Al1 Li1 Ni1 Ti1 [F-43m, no. 216] was studied in DFT-PBE, where its magnetic moment equals 0.00 μB/atom.

Within DFT-r2SCAN, KCo2AsTe [I4mm] is found to have a magnetic moment of 0.00 μB/atom.

MoRhGeAs [P21/m] was studied in DFT-r2SCAN, where its magnetic moment equals 0.00 μB/atom.

CsPbIO6 [P312] was studied in r2SCAN+rVV10, where its magnetic moment equals 0.00 μB/atom.

Within DFT-PBE, Mg7 S10 Y2 [P-1, no. 2] is found to have a magnetic moment of 0.00 μB/atom.

Within DFT-r2SCAN, Co4 Mn2 Si1 W1 [P4/mmm, no. 123] is found to have a magnetic moment of 1.49 μB/atom.

Within vdW-DF3-opt2, rhombohedral Sb$_2$Te$_3$ [R-3m, no. 166] is found to have a magnetic moment of 0.00 μB/atom.

Lu3 Pt4 [R-3, no. 148] was studied in DFT-r2SCAN, where its magnetic moment equals 0.00 μB/atom.